Calculated properties

1. orthorhombic PbCu$_2$SiS$_4$ in Pmn2$_1$: HSE total magnetic moment per atom 0.00 Bohr magnetons per atom
2. monoclinic K$_2$MoO$_3$S in C2/m: r²SCAN formation enthalpy -2.00 eV/atom
3. monoclinic ordered Rb$_2$Li$_2$CuGaSe$_{2.5}$S$_{1.5}$ in C2: r²SCAN calculated energy gap 1.81 eV
4. trigonal Ca$_2$MnZr$_3$O$_9$ in P$\bar{3}$: r²SCAN crystal density 4.65 g/cm³, ΔE vs. competing phases 37 meV/atom, crystal binding energy relative to isolated atoms 6.70 eV/atom
5. tetragonal NiPtZn$_2$ in P4/mmm, (103) surface, no spin: r²SCAN surface formation energy 1.69 J/m2
6. rhombohedral Zr$_4$W$_3$Re$_5$ in R$\bar{3}$m, (10$\bar{1}$4) surface: r²SCAN surface formation energy 3.13 J/m2
7. trigonal CaCu$_2$S$_2$ in P$\bar{3}$m1: r²SCAN+rVV10 crystal density 4.55 g/cm³, ΔE vs. competing phases 16 meV/atom, crystal binding energy relative to isolated atoms 4.44 eV/atom
8. SnK2RbBS5 in Cm, no. 8: r²SCAN+rVV10 crystal density 2.61 g/cm³, ΔE vs. competing phases 47 meV/atom, crystal binding energy relative to isolated atoms 3.81 eV/atom
9. Cr3O5 in Cmcm, (110) surface: RPBE E$_{ads}$(H) from RPBE -0.48 eV, OH adsorption energy (RPBE) 0.11 eV, relative adsorption energy E$_{ad}$(H) − E$_{ad}$(OH) at the RPBE level -0.59 eV
10. rhombohedral BaTa$_2$O$_3$(PO$_4$)$_2$ in R$\bar{3}$m: r²SCAN total magnetic moment per atom 0.00 Bohr magnetons per atom
11. cubic K$_3$NaO in Pm$\bar{3}$m: HSE calculated smallest direct band-gap energy E$_g$,dir 0.82 eV
12. YSc3O6 in P21/m, (30-1) surface: HSE06, as a correction to r²SCAN electron affinity (EA) from the HSE06 hybrid functional 3.12 eV, HSE06 ionization potential 7.39 eV